Simulation summary

With PBEsol, we obtain for Ga2Au4YLa5 (I4mm) a compression modulus of 71 GPa. Calculations on GaAl3Cr (R-3m) with HSE06 yield an elastic Debye temperature θD of 558.6 K. Calculations on In3Mg (Pm-3m) with vdW-DF3-opt2 yield a volume per atom of 24.4 Å3/atom. Calculations on Ru7Ti (Fm-3m) with PBEsol (remark: without LO-TO splitting) yield a highest Γ-point phonon frequency of 229 cm⁻¹. Calculations on Ni2Nb (Cmcm) (biaxially strained by +0.8% in the (001) plane) with HSE06 (remark: doubtful) yield an E_strain of 2.240 meV per atom and an average in-plane normal stress (+ tensile, − compressive) of 3.249 GPa. With PET-OMat-S (machine-learned potential), we obtain for RhNaSe2 (R3m) a Hill shear modulus of 21.67 GPa, a polycrystalline Young's modulus (Hill) of 57.84 GPa, an elastic stiffness c11 of 100.5 GPa, an elastic stiffness c12 of 37.91 GPa, an elastic stiffness c13 of 37.30 GPa and an elastic stiffness c33 of 98.71 GPa. With LDA, we obtain for TaMo2TiSi4 (Pmm2) a density of states N(E) averaged over approximately EF ± 0.2 eV of 0.489 states/eV per atom. Calculations on Ta3As (Pm-3n) with PBEsol yield a Poisson's ratio (Voigt–Reuss–Hill average) of 0.301, an isotropic aggregate VP of 4.637 km/s, a S-wave velocity of the polycrystalline material of 2.473 km/s and an elastic Debye temperature θD of 322.5 K. Calculations on CuPt2Y (P4/mmm) with AM05 yield a volume per atom of 16.1 Å3/atom. Calculations on RuWTaTi (P4mm) with r2SCAN yield a unit-cell parameter a of 3.148 Å, a lattice constant c of 6.348 Å, a ρ_calc of 13.56 g cm⁻³ and an average distance from each atom to its closest neighbor of 2.723 Å. With PET-MAD-S 1.6 (machine-learned potential), we obtain for InB4As5 (Imm2) a compression modulus of 110 GPa. Calculations on wurtzite BeTe (P63mc) (biaxially strained by -0.75% in the (11-20) plane) with WC yield a volume per atom of 21.9 Å3/atom. With HSE06, we obtain for TaLuO4 (I41/a) a calculated band gap of 6.04 eV. Calculations on WVC2 (R-3m) with PET-MAD-S 1.6 (machine-learned potential) yield a volume per atom of 9.7 Å3/atom. With r2SCAN, we obtain for Ta3W2Mo (Cmmm) a density of states N(E) averaged over approximately EF ± 0.4 eV of 0.658 states/eV per atom, a highest Gamma-point phonon wavenumber of the calculated cell of 233.4 cm⁻¹ and an excess enthalpy over a mechanical mixture of Cmmm W5Mo and Cmmm Ta5Mo of -116.5 meV per atom. With r2SCAN, we obtain for ordered Hg0.25Zn0.75Se0.25Te0.75 (R3m) (at a pressure of 3 GPa) a volume per atom of 27.2 Å3/atom.